| Formula | Symmetry | System | Functional | Remark | Result |
|---|---|---|---|---|---|
| AuAl₂ | Fm3̄m, No. 225 | carbon trapped by the aluminum vacancy, C next to 4 Al and 1 Au, host Au displaced off the lattice sites | r²SCAN | - | smallest ħω of the three localized C modes in a rigid host lattice 43 meV; ħω_2 of C in the frozen host (ω_1 ≤ ω_2 ≤ ω_3) 60 meV; highest vibrational mode energy ħω of C (host atoms fixed) 60 meV |
| V | Im3̄m, No. 229 | Cᵢ, most stable site, C next to 6 V | r²SCAN | run without spin, though r2SCAN would give the crystal moments | smallest ħω of the three localized C modes in a rigid host lattice 72 meV; ħω_2 of C in the frozen host (ω_1 ≤ ω_2 ≤ ω_3) 72 meV; highest vibrational mode energy ħω of C (host atoms fixed) 96 meV |
| IrSi | Pnma, No. 62 | carbon trapped by the iridium vacancy, C next to 3 Si and 1 Ir | r²SCAN | - | smallest ħω of the three localized C modes in a rigid host lattice 68 meV; ħω_2 of C in the frozen host (ω_1 ≤ ω_2 ≤ ω_3) 74 meV; highest vibrational mode energy ħω of C (host atoms fixed) 90 meV |
| Ta | Im3̄m, No. 229 | diffusion of interstitial carbon, at the highest saddle for diffusion in three dimensions, C next to 4 Ta | r²SCAN | - | lower local-mode energy ħω_⊥ of carbon transverse to the path (frozen host) 82 meV; vibrational quantum of C for the higher of two modes orthogonal to the reaction coordinate (rigid host) 82 meV |
| PtAl₂ | Fm3̄m, No. 225 | diffusion of interstitial carbon, at the highest saddle for diffusion in three dimensions, C next to 2 Al and 2 Pt | r²SCAN | - | lower local-mode energy ħω_⊥ of carbon transverse to the path (frozen host) 56 meV; vibrational quantum of C for the higher of two modes orthogonal to the reaction coordinate (rigid host) 84 meV |
| Ni₃Si | Pm3̄m, No. 221 | carbon trapped by the nickel vacancy, C next to 5 Ni | r²SCAN | - | smallest ħω of the three localized C modes in a rigid host lattice 58 meV; ħω_2 of C in the frozen host (ω_1 ≤ ω_2 ≤ ω_3) 101 meV; highest vibrational mode energy ħω of C (host atoms fixed) 101 meV |